## Ir2Co4AlGa5 (space group I4/mmm)
LDA results
remark: doubtful: it includes the strain energy of another functional's geometry
IrCo<sub>2</sub>Al<sub>3</sub>–IrCo<sub>2</sub>Ga<sub>3</sub> mixing energy (P4/mmm endmembers as reference): 11.56 meV atom⁻¹